DFT results

potassium lead zirconium telluride (K2PbZrTe4) (P2/m) by r2SCAN+rVV10 => calculated largest Eg near the Fermi energy 0.397 eV, calculated E_LUMO − E_HOMO 0.397 eV
CaHe2ZrF6 (110) surface (Fm-3m), 12.1 Å film by GGA-PBEsol => E_vac − E_VBM 8.76 eV
lanthanum vanadium nickel phosphide (LaVNiP2) (I-4m2), (100)-oriented surface, 3.8 Å film by GGA-PBEsol => surface energy σ 1.41 J m⁻²
Sc-Cu-Al compound Sc3CuAl2, (101) film, about 12 Å thick ({310} on the underlying cubic axes), with In for the outermost Al by HSE06 => workfunction 3.58 eV
magnesium manganese indium sulfide (MgMnIn4S8) (R3m), P-for-S substitution (next to 3 In and 1 Mg), 1 in 16 by SCAN+rVV10 (remark: not the ground state; doubtful: it includes the strain energy of another functional's geometry) => substitutional energy 2.43 eV
Mg-Ga-Al compound Mg3Ga2Al (Ibam), (010)-oriented surface, 21.3 Å film by PET-OMat-S (machine-learned potential) => surface energy σ 0.56 J m⁻²
Ir-Co-Pt compound IrCo2Pt (R-3m), (11-20)-oriented surface, 7.9 Å film by GGA-PBEsol => workfunction 4.84 eV
monoclinic Y2O3 (C2/m), (001) surface, 22.5 Å film by HISS => calculated minimum direct band gap 2.362 eV; vs expt.: bulk Y2O3 (Ia-3): band gap = 5.6 eV (approximate)
gallium aluminum phosphide (GaAlP2) (P21/m), (001)-oriented surface, 19.3 Å film by HSE06 => EA 3.68 eV
Hf-Au-Zn compound Hf2Au8Zn (C2/m), neutral Au antisite on the Hf site, 33-atom cell, from the pure elements by HSE06 (remark: doubtful: it includes the strain energy of another functional's geometry) => defect formation energy 2.12 eV
Ca-Cu-Ga compound Ca2Cu2Ga, (100) film, about 8 Å thick, with Ba for the outermost Ca by HSE06 => calculated Eg 0.00 eV
WMoS2Se2 (P2/m), sheet, 1 layer by HSE06+D3 => nearest-neighbor distance averaged over all atoms 2.429 Å, geometric thickness (center to center of the outermost atoms) 3.214 Å, lattice parameter a 3.204 Å, lattice constant b 5.553 Å
AsOF (Pna21), neutral F vacancy, 24-atom cell by HSE06+D3(BJ) (remark: doubtful) => calculated largest Eg near the Fermi energy 2.435 eV
magnesium aluminum selenide (Mg2Al2Se5) (P-3m1), sheet, 1 layer by rVV10 => E_vac − E_VBM 5.00 eV
lanthanum bismuth oxide (La3BiO) (R-3m), N-for-O substitution, 1 in 9 by LDA (remark: doubtful: it includes the strain energy of another functional's geometry) => substitutional energy 2.52 eV
yttrium molybdenum oxide (Y3MoO6) (R-3) by GGA-PBEsol => bulk elastic modulus 160 GPa